{"formula": "zinc-blende AlSb", "case": "(001)-plane biaxial strain: -4.5%", "xc": "DFT-LDA", "average electron effective mass [m0]": 0.30, "experiment": "unstrained AlSb (F-43m): electron mass 0.3 m_e (approximate)"}
{"formula": "ordered PbS0.5Te0.5", "sg": "No. 25", "case": "(100)-plane biaxial strain: +1.5%", "xc": "GLLB-SC", "average electron effective mass [m0]": 0.26}
{"formula": "CdCl2", "sg": "No. 166", "xc": "PBE+D3", "average electron effective mass [m0]": 0.38}
{"formula": "GeSi2N4", "sg": "Cc", "case": "+1% uniaxial strain along [010], other dimensions held", "xc": "DFT (PBE)", "average electron effective mass [m0]": 0.41}
{"formula": "Ge5SnN8", "sg": "Pm", "xc": "mBJ", "average electron effective mass [m0]": 0.28}
{"formula": "Ba2CaMoO6", "sg": "Fm-3m", "case": "-3% biaxial strain in the (001) plane", "xc": "SCAN", "average electron effective mass [m0]": 0.89}
{"formula": "Pb2HfTiO6", "sg": "No. 38", "xc": "PBEsol+U", "remark": "doubtful", "average electron effective mass [m0]": 0.33}
{"formula": "Zn2Al2O5", "sg": "No. 194", "xc": "DFT (r2SCAN)", "average electron effective mass [m0]": 0.33}